rhombohedral GeTiSe₃ (space group R-3, rhombohedral) by r2SCAN+rVV10 -> electronic DOS in a window of about ±0.2 eV centered on the Fermi energy 0.518 states/eV per atom, spin polarisation near the Fermi level 65.43 %, maximum site-projected spin moment 0.274 μB
monoclinic SrTiF₅ (space group C2/c, monoclinic) by r2SCANh -> theoretical widest DOS gap near the Fermi level EF 4.348 eV, theoretical HOMO-LUMO energy gap ΔEHL 2.529 eV, maximum site-projected spin moment 0.765 μB
orthorhombic Sr₂Bi₃ (space group Immm, orthorhombic) by r2SCAN -> Debye temperature from elastic wave velocities 156.8 K
hexagonal Nb₄B₂SnAs (space group P-6m2, hexagonal) by TM (remark: doubtful: it includes the strain energy of another functional's geometry) -> E_f -0.7 eV/atom
orthorhombic CaAuAl₂ (001) surface (space group Cmcm, orthorhombic), 14.0 Å thick film by HSEsol -> theoretical Eg 0.0 eV
rhombohedral ScAlCl₆ (space group R3, rhombohedral) by r2SCAN+D3(BJ) -> density ρ 2.487 g/cm3, ⟨dNN⟩ 2.346 Å, a-axis lattice constant 6.150 Å, c-axis lattice parameter 17.41 Å, mean Sc–neighbor distance (6 nearest neighbors) 2.485 Å, mean Al–neighbor distance (6 nearest neighbors) 2.326 Å
rhombohedral Pt₂PdSi₄ (space group R-3m, rhombohedral), Ag substitutional on Pt, sublattice concentration 1/8 by HSE06 (remark: doubtful: it includes the strain energy of another functional's geometry) -> substitution energy 3.2 eV
monoclinic Mg₂Cd₃S₃Te₂ (space group Cm, monoclinic), As substitutional on S (site 2 of 3), sublattice concentration 1/9 by PET-OMat-S+D3(BJ) (machine-learned potential) -> substitution energy 1.9 eV
tetragonal CaScSb (100) surface (space group I4/mmm, tetragonal), 6.7 Å thick film by r2SCAN -> E_vac − EF 3.2 eV
orthorhombic HfTi₂NbN₄ (space group Cmmm, orthorhombic) by HSE06 -> electronic DOS in a window of about ±0.4 eV centered on the Fermi energy 0.328 states/eV per atom
vacancy-ordered double perovskite K₂TiCl₆ (111) surface (space group Fm-3m, cubic), 16.9 Å thick film by r2SCAN -> surface energy γ 0.1 J/m2
triclinic MoAsP (space group P1, triclinic) by PBEsol -> E_f -0.4 eV/atom
trigonal Pb₂SnS₂Se (space group P-3m1, trigonal) by r2SCAN (remark: doubtful: the gap is so narrow that the bands may be inverted) -> hole conductivity effective mass (directional harmonic mean) 0.094 m_e
orthorhombic ordered Sn₀.₄₃₇₅Si₀.₅₆₂₅ (space group Pmm2, orthorhombic), In substitutional on Sn (site 6 of 7), sublattice concentration 1/14 by HSE06 -> theoretical HOMO-LUMO energy gap ΔEHL 0.000 eV
monoclinic Ga₆NPAs₄ (space group Cm, monoclinic), neutral As vacancy (site 2 of 4), 36-atom host supercell by r2SCAN -> mean outward displacement of first-shell atoms from the defect site -0.184 Å, maximum host-atom displacement 0.706 Å
Sc4Ag2CuAl (space group R-3m), neutral Ag-on-Sc antisite (8-fold site), 32-atom cell, from the pure elements by SevenNet-l3i5 (machine-learned potential) -> energy of formation 0.6 eV